* rhenium in #194, freestanding [0001]-oriented nanowire, 1 nm in diameter,, 24 atoms per repeat: PBEsol on rescaled r2SCAN geometries (remark: this method missed its lab check on elements' work functions) work function 4.54 eV
* diamond cubic Si in Fd-3m, S on Si's site next to interstitial H, charge 0, spin 1/2, about C3v symmetry, nucleus: Si with 4 Si at 2.35 to 2.36 Å, 5.88 Å from the atom with the most spin, mean of 3 alike: HSE06 (remark: the cell is far too small for this state) integrated spin magnetization in the atom's Voronoi volume 0.004 electrons, s contribution to the site's PAW-sphere spin magnetisation 0.002 electrons, integrated p spin density inside the atomic PAW sphere 0.001 electrons
* Y dopant on the Hf site at the 180° (010) domain wall in orthorhombic Pca2_1 Hf0.5Zr0.5O2, with the tetragonal pattern kept and the polar layers in register, cations ordered in planes that alternate along c, at -2% biaxial strain across the polar axis, charge -1, defect at (0, 0, 0) of the non-polar parent's cell, one defect per 53 Å² of wall, wall moving with oxygen staying in its cation tetrahedron: LDA on r2SCAN+rVV10 geometries (remark: not checked against measurements; the wall slides freely from some places; no true barrier, as the top lies below an end in this method; uncorrected for its images' field, which can attract the wall; may be far too low, as this method favours a form midway through the step) Eb (wall step through the defect, easier direction) -0.051 eV
* α-aluminum(III) oxide, Si on the Al site complexed with an interstitial H atom, net spin 0 μB at charge +2 and 1 μB at charge +1: DD-r2SCAN (remark: it has rearranged away from the named sites; one charge is never the lowest (negative U); the pair isn't bound at some charges; such values missed their lab check) vertical electron photoionization energy of the defect in charge state +1 7.98 eV, vertical photoluminescence energy for hole capture at charge +1 2.17 eV
* periclase (magnesium monoxide), Al on the Mg site complexed with F on the O site, in its lowest form at each charge: r²SCAN (remark: the pair may not be bound; not checked against measurements) algebraically smallest eigenvalue of Pij, the elastic dipole tensor, in the +2 charge state with EF at the valence-band edge (positive if the crystal expands) 0.8 eV, median eigenvalue of Pij for q = +2 and EF = Ev (positive = lattice expansion) 0.8 eV, highest elastic dipole principal value for the defect with charge +2, Fermi level at the top of the valence band (expansion positive) 2.7 eV
* outward diffusion of C at the Si-terminated tetragonal WSi2(112) surface, 1.2 C atoms/nm², from its most stable site 2.15 to 4.3 Å deep to that up to 2.15 Å deep: BEEF-vdW on rescaled rev-vdW-DF2 geometries (remark: not checked against measurements; a host atom moved far off its site; the saddle leads to a state with a displaced host atom; not the effective barrier, as the route passes a lower minimum that would trap the atom) ETS − EIS without zero-point energy 0.35 eV
* substitutional silicon on an nickel site in a-Ni55W45, mean over sites: PBEsol on r2SCAN geometries (remark: not checked against measurements; a learned potential made the glass) E_sub (vs. bulk Si and bulk Ni) -1.20 eV
* atomic H adsorbed on Al-terminated RuAl(100) precovered with 3.7 N(CH3)2 per nm², 1.07 nm² cell: rev-vdW-DF2 (remark: the layer has a lower arrangement that the search missed) d_min(H–Ru), adsorbate H to surface Ru 1.67 Å
* amorphous In-Zn oxide (In:Zn = 1:2), Zn atom (bonded to 4 O at 1.92 to 2.06 Å), defect-free, quenched sample 5: HSE06 on r2SCAN geometries (remark: such values missed their lab check; a learned potential made the glass) zinc-67 quadrupolar coupling C_Q 21.5 MHz
* individual Pt atom on the (211) surface of W: r2SCAN+rVV10 (remark: this method missed its lab check on barriers; the program warned about an electronic state; the slab's magnetism may be an artefact) minimum activation energy for surface diffusion by hopping 0.464 eV
* aqueous Ta-O scission with Cl⁻ as the etching species (TaO(OH)2-OTaO(OH)2 cluster for Ta2O5), 3 further explicit waters, etchant at 1 mol/L, an alternative to the lowest path found, a path on which the metal first binds the new group: ωB97M-V/C-PCM//B3LYP-D4 (remark: this method missed its lab check; the metal has fewer neighbors than in many solids, so may react far more easily than its film; the metal may hold too few waters; ωB97M-V's barriers on metals are below measured ones; forms with a further bridge, which can be much lower, were left out) ΔG‡ at 25 °C (maximum rise in G from the reactants or any prior minimum) 77.5 kJ mol⁻¹
* isolated (100)-oriented AlN film with 6 cation layers, taken from the body-centred tetragonal P42/mnm structure, indexed on a 5.3 × 5.3 × 3.1 Å cell, 2×1 cell, with 2 HF taken up on each face per 33 Å² cell: one-shot HSE06 on r2SCAN+rVV10 orbitals and geometries (remark: not checked against measurements) surface formation energy (mean of both faces, relative to the crystal and free HF at 0 K) -1.12 J/m², 0 K formation energy E_form relative to wurtzite bulk (P63mc) and HF(g) -124.1 meV per cation, ΔE of the parent bulk phase versus wurtzite (P63mc) 66.6 meV per cation, adsorption energy per HF relative to the bare film (negative if favorable) -2.846 eV
* Si2H6 adsorbed on Si-terminated tetragonal MoSi2(112) precovered with 3.6 (Cp) per nm², 1.65 nm² cell: r2SCAN+rVV10//rev-vdW-DF2 (remark: the same calculation in rev-vdW-DF2 missed its lab check on clean surfaces; the search may have missed a lower arrangement of the layer; the clean surface's cell may differ in width) weakening of adsorption relative to the clean surface (positive if weaker) 0.04 eV
* ZnO(0001) (wurtzite, hydroxylated, 5.6 bridging OH/nm²), C atom (in C2H3O2; bonded to 2 O and C) of the adsorbed product of the step OH* + AcOH → OAc* + H2O, coverage 0.92 per nm²: HSE06 ΔSCF on r2SCAN+rVV10 geometries (remark: the slab has an unscreened polarization field; the slab's own field lowers the top's lines by roughly 0.2 eV against the substrate's; the product may have lower forms; less sure, as electrons probably drifted into a level that the hole pulls down) C 1s binding energy (referenced to the vacuum level of the adsorbate-free surface, calibrated to one measured line) 292.12 eV
* a 6-atom Re cluster on Co(0001), lowest form found, unreacted with the surface: r2SCAN+rVV10 (remark: this method missed its lab check; a larger cell may hold a lower, longer shape) −E_form per atom of the adsorbed cluster, relative to isolated adatoms (positive = stable) 1.80 eV, formation energy per metal atom (reference: bulk metal) 1.85 eV, average binding energy per atom of the supported cluster, free-atom reference (positive = bound) 6.11 eV, energy cost of dividing into two surface-bound clusters with 4 and 2 atoms 2.70 eV, energy cost of dividing into two surface-bound clusters with 3 and 3 atoms 3.06 eV
* InP in F-43m, ordered alloy with Be on 1 of 8 In sites, neutral In7BeP8 cell of symmetry F-43m, in shear on (111) along [11-2], other stresses relaxed: r²SCAN elastic strain energy per atom at a shear strain of 21% 67.3 meV/atom, elastic strain energy per atom at a shear strain of 24.5% 88.8 meV/atom, elastic strain energy per atom at a shear strain of 28% 112.2 meV/atom, elastic strain energy per atom at a shear strain of 31.5% 137.1 meV/atom, elastic strain energy per atom at a shear strain of 35% 163.0 meV/atom, elastic strain energy per atom at a shear strain of 38.5% 189.8 meV/atom
* Si(OH)3-Si(GeH3)3 SiGe cluster model with its Si-Si bond oxidized by peroxyacetic acid in aqueous solution, 3 further explicit waters, etchant at 1 mol/L, multistep oxidation: ωB97M-V/SMD//B3LYP-D4 (remark: this method missed its lab check; in ωB97M-V/SMD it lies below a neighboring minimum, so is no barrier from that side) ΔG of TS2 vs. separated reactants (H transfer, 25 °C) 52.9 kJ mol⁻¹
* Al vacancy near the interface of pseudomorphic Al0.5Ga0.5N on GaN(0001), 1.6 Å into the Al0.5Ga0.5N from interface 1, the Ga face, (0001), of GaN against Al0.5Ga0.5N, at a site bonded to 4 N: HISS (remark: one site in one model; a metastable level in HSE06; the defect moves or rebonds away from this site; the same calculation in HSE06 missed its lab check) (+3/+2) charge transition level above the VBM of GaN 1.37 eV
* Sn[N(CH3)2]4 on the clean Al(111) surface, coverage 0.91 per nm², intact: r2SCAN+rVV10 (remark: partly dissociated, with a bond stretched by over 18%; at best metastable, as a reacted form is lower in r2SCAN+rVV10) d_min(Sn_ads-Al_surf) 2.99 Å, d_min(N_ads-Al_surf) 1.94 Å, largest-magnitude change in Sn-N bond length on adsorption (signed) 0.500 Å, largest-magnitude change in C-N bond length on adsorption (signed) 0.016 Å
* amorphous Ga-Zn oxide (Ga:Zn = 1:1), O atom (bonded to 3 Ga at 1.84 to 1.93 Å), defect-free, quenched sample 4: HSE06 on r2SCAN geometries (remark: such values missed their lab check; a learned potential made the glass) C_Q(¹⁷O) 6.29 MHz
* gaseous CoFCl2, name: dichlorofluorocobalt: r2SCAN-D4//ωB97X-D3(BJ) (remark: not checked against measurements; this method's vertical and adiabatic electronic energies are in an impossible order, so at least one is poor) vertical ionization potential 11.09 eV, adiabatic IE with rearrangement upon ionization 11.64 eV
* Si in place of Al paired with C in place of N at the 180° domain wall on (11-20) in wurtzite AlN, the armchair inversion boundary, charge 0, defect at (0.333, 0.667, 0) and (0.333, 0.667, -0.5) of the non-polar parent's cell, one defect per 107 Å² of wall: r2SCAN+rVV10 d_min(C) in the preferred domain 1.79 Å, AIM charge of C (Bader partitioning) in the domain of lowest energy -3.05 e
* polar orthorhombic (Pca21) HfO2 with Sc on 3.12% of the cation sites and H on 1.56% of the anion sites, stress-free, one quasi-random Hf31ScO63H cell, uniform polarization reversal with the polar and spacer layers swapping roles: PBEsol (remark: not checked against measurements) ΔE(reversed − initial), same dopant site occupancy 8.7 meV per formula unit, Ps = ΔP/2 along the c axis 53.5 μC cm⁻²
* Hf/V(110), single adatom at a close-packed step: RPBE (remark: the same calculation in r2SCAN+rVV10 missed its lab check on barriers; the program warned about an electronic state) downhill hopping barrier across the step, from the upper edge 1.384 eV, Ea for step descent by exchange (initial state at the upper step edge) 0.296 eV
* amorphous As2Se3 network, one CH4 molecule, at one cell's bottleneck, centred 2.14 Å from the nearest atom of the undisturbed glass, closest contact H to As 2.55 Å: rev-vdW-DF2 on r2SCAN+rVV10 geometries (remark: not checked against measurements; a learned potential made the glass; one of the path's saddles is unconfirmed, so the barrier may be too low; a lower path may be missing) activation energy of permeability (peak of the lowest-barrier path across the glass, gas-phase reference) 0.68 eV, activation energy for diffusion, from the most stable site to the top of the easiest path through the glass 0.90 eV
* a-GaZnO (Ga:Zn = 1:2), Ga atom (neighbours O at 1.81, 1.82, 1.88 and 1.90 Å; nearest metal Zn at 2.78 Å; 4.67 Å from the defect) at an O vacancy holding one H (charge 0; as H on metal; the missing O was bonded to 2 Ga and 1 Zn; nearest metals Zn at 1.7 Å, Ga at 2.1 Å, Ga at 2.1 Å, Ga at 3.4 Å and Zn at 3.4 Å): HSE06 on r2SCAN geometries (remark: not checked against measurements; a learned potential made the glass; it may ionize in a larger cell; this method's Ga and In couplings were 30 to 70% too small in two measured radicals; the isotropic part lacks core polarization; this form is never the stable one in HSE06) ⁶⁹Ga isotropic HFC constant 38.9 MHz, ⁶⁹Ga hyperfine tensor principal component with the smallest absolute value 36.7 MHz, ⁶⁹Ga hyperfine principal value (intermediate in magnitude) 36.9 MHz, principal ⁶⁹Ga hyperfine coupling constant of largest magnitude 43.0 MHz
* uncovered (0001) surface of the hexagonal phase of La2O3, ordered monolayer of the phosphonic acid C12H27O3P (R-PO(OH)2 → RPO3H* + H*, R = dodecyl, H* on a surface anion), 4.99 molecules per nm², 2 per cell: optB88-vdW on rev-vdW-DF2 geometries (remark: not checked against measurements; protons moved, so the layer isn't quite the equation's product; includes a rearrangement of the surface) energy of reaction per attached molecule starting from the unfunctionalised substrate and the gas (negative if downhill) -3.74 eV
* sphalerite (zinc monosulfide), Au on the Zn site, with the pure elements as reservoirs: HSE06 (remark: not checked against measurements) ΔHf (EF = E_VBM + Eg/2) 2.71 eV, stable charge state q at midgap EF -1 e, charge-state +1 formation energy (EF at the VB maximum) 3.04 eV, charge-state 0 formation energy (EF at the VB maximum) 3.33 eV, charge-state -1 formation energy (EF at the VB maximum) 4.40 eV
* polar orthorhombic (Pca21) Hf0.5Zr0.5O2 with Sr on 3.12% of the cation sites and compensating vacancies on 1.56% of the O sites, (001) film at -3% biaxial strain, one quasi-random Zr16Hf15SrO63 cell, uniform polarization reversal with the polar and spacer layers swapping roles: HSE06 on r2SCAN+rVV10 geometries (remark: not checked against measurements) energy barrier to polarisation reversal, ΔEb 62.9 meV per formula unit
* Mo/o-Hf0.5Zr0.5O2/Mo stack in short circuit ((001)-oriented Pca2_1 film, (110)-oriented metal), 8 cation planes thick, ordered alloy, bcc Mo strained to fit the film, abrupt single-domain model, polarization counted from cubic fluorite, with Nb in place of all the outermost cations and 1/2 O added for each outermost cation at its top interface, at the top electrode: r2SCAN+rVV10 (remark: this method missed its lab check; includes any change in the interface's bonding) change in electron Schottky barrier height on polarization reversal (P away from minus toward the electrode) 0.34 eV, effective screening length of the metal–ferroelectric interface 0.029 Å
* HCOOH* → COOH* + H* on Ru(0001) precovered with 2.9 CH2CHCH2/nm², 1.02 nm² cell: harmonic transition-state theory on r2SCAN+rVV10//rev-vdW-DF2 (remark: the same calculation in rev-vdW-DF2 missed its lab check on clean surfaces' barriers; any barrier to entering the layer is left out) log10 of the reactive sticking coefficient at 300 °C, neglecting site blocking by the layer 0.0
* ZrO2 + 6.25 at.% Ce (cation basis), orthorhombic Pbca, antipolar, clamped to the polar phase's (001) plane at +2% biaxial strain, in its own lowest orientation, one quasi-random Zr30Ce2O64 cell: PBEsol (remark: not checked against measurements) energy relative to the polar o-phase (Pca2_1) film -12.0 meV per formula unit